{"formula": "GaNaGe₂O₆ pyroxene", "xc": "r2SCAN+rVV10", "total magnetic moment per atom [μB/atom]": 0.00}
{"formula": "samarium niobium oxide Sm₃NbO₇", "sg": "No. 63", "xc": "DFT (r2SCAN)", "remark": "4f moments left out", "total magnetic moment per atom [μB/atom]": 0.00}
{"formula": "scandium aluminum nitride ScAl₃N₄", "sg": "No. 8", "xc": "DFT (r2SCAN)", "total magnetic moment per atom [μB/atom]": 0.00}
{"formula": "GaSiSe", "sg": "No. 160", "xc": "r2SCAN+D4", "total magnetic moment per atom [μB/atom]": 0.00}
{"formula": "CaIn2O4", "sg": "Fd-3m", "xc": "HSEsol", "total magnetic moment per atom [μB/atom]": 0.00}
{"formula": "calcium titanium oxide Ca₂TiO₄", "sg": "No. 91", "xc": "hybrid DFT (HSE06)", "total magnetic moment per atom [μB/atom]": 0.00}
{"formula": "BaCa₂Au₄ intermetallic", "sg": "No. 71", "xc": "r2SCAN+rVV10", "total magnetic moment per atom [μB/atom]": 0.00}
{"formula": "iron aluminum silicide Fe₅AlSi₄", "sg": "No. 123", "xc": "DFT (PBEsol)", "total magnetic moment per atom [μB/atom]": 0.00}
{"formula": "BiScSe3", "sg": "P21/m", "xc": "r2SCAN+rVV10", "total magnetic moment per atom [μB/atom]": 0.00}
{"formula": "KPdSn₂ intermetallic", "sg": "No. 63", "xc": "DFT (r2SCAN)", "total magnetic moment per atom [μB/atom]": 0.00}
{"formula": "cesium mercury manganese chloride Cs₃Hg₂MnCl₉", "sg": "No. 164", "xc": "r2SCAN+rVV10", "total magnetic moment per atom [μB/atom]": 0.00}
{"formula": "nickel zirconium germanide Ni₂ZrGe", "sg": "No. 194", "xc": "DFT (r2SCAN)", "remark": "the magnetic order is undecided", "total magnetic moment per atom [μB/atom]": 0.07}
{"formula": "Hg₈MoAs₇P₈", "sg": "No. 1", "xc": "DFT (r2SCAN)", "total magnetic moment per atom [μB/atom]": 0.00}
{"formula": "ytterbium zinc arsenide YbZn₂As₂", "sg": "No. 164", "xc": "DFT (r2SCAN)", "total magnetic moment per atom [μB/atom]": 0.00}
{"formula": "PbZn26O27", "sg": "F-43m", "xc": "hybrid DFT (HSE06)", "total magnetic moment per atom [μB/atom]": 0.00}
{"formula": "ScTa2S6", "sg": "C2/m", "xc": "r2SCAN+D4", "total magnetic moment per atom [μB/atom]": 0.00}
{"formula": "yttrium nickel arsenide YNi₄As", "sg": "No. 65", "xc": "DFT (r2SCAN)", "total magnetic moment per atom [μB/atom]": 0.00}
{"formula": "Cr3Si", "sg": "Pm-3n", "xc": "DFT (PBEsol)", "total magnetic moment per atom [μB/atom]": 0.00}
{"formula": "Li₅SbO₅", "sg": "No. 15", "xc": "DFT (r2SCAN)", "total magnetic moment per atom [μB/atom]": 0.00}
{"formula": "In₅Bi intermetallic", "sg": "No. 155", "xc": "DFT (r2SCAN)", "total magnetic moment per atom [μB/atom]": 0.00}
{"formula": "copper magnesium mercury oxide Cu₃₂MgHg₁₅O₆₄", "sg": "No. 82", "xc": "r2SCAN+U", "total magnetic moment per atom [μB/atom]": 0.00}
{"formula": "Sr₅In₂Al₃Sn intermetallic", "sg": "No. 187", "xc": "DFT (r2SCAN)", "total magnetic moment per atom [μB/atom]": 0.00}
{"formula": "Y₂Pt₃Cu intermetallic", "sg": "No. 166", "xc": "DFT (r2SCAN)", "total magnetic moment per atom [μB/atom]": 0.00}
{"formula": "IrCd intermetallic", "sg": "No. 221", "xc": "DFT (r2SCAN)", "total magnetic moment per atom [μB/atom]": 0.00}
{"formula": "neodymium platinum boride NdPt₂B", "sg": "No. 180", "xc": "DFT (r2SCAN)", "remark": "4f moments left out", "total magnetic moment per atom [μB/atom]": 0.00}
{"formula": "Tl2Pd3S4", "sg": "Fmmm", "xc": "r2SCAN+rVV10", "total magnetic moment per atom [μB/atom]": 0.00}
{"formula": "Sr2NdBiO6", "sg": "P21/c", "xc": "r2SCAN+rVV10", "remark": "4f moments left out", "total magnetic moment per atom [μB/atom]": 0.00}
{"formula": "B3 AlSb", "xc": "DFT (LDA)", "total magnetic moment per atom [μB/atom]": 0.00}
{"formula": "zirconium tantalum nitride ZrTaN₂", "sg": "No. 123", "xc": "r2SCAN+rVV10", "total magnetic moment per atom [μB/atom]": 0.00}
{"formula": "zirconium ruthenium silicide Zr₂Ru₅Si₃", "sg": "No. 36", "xc": "DFT (r2SCAN)", "total magnetic moment per atom [μB/atom]": 0.00}
{"formula": "SrCa3O4", "sg": "R-3m", "xc": "hybrid DFT (HSE06)", "total magnetic moment per atom [μB/atom]": 0.00}
{"formula": "PoO₂", "sg": "No. 225", "xc": "DFT (r2SCAN)", "total magnetic moment per atom [μB/atom]": 0.00}